{"formula": "thermal ALD of Ru on Ru(0001) from Ru(EtCp)(dmpd), then O3", "case": "doses: 10 Pa for 2 s then 100 Pa for 10 s, with 5 s purges, dmpd: 2,4-dimethylpentadienyl", "xc": "a mean-field microkinetic model on optB88-vdW//rev-vdW-DF2 (worse than guessing on published processes)", "remark": "this model missed its lab check; the model has no sink for the precursor's carbon, so any that stays limits growth; self-limited growth", "net GPC (Ru, 400 °C) [atoms/nm²]": 1.6}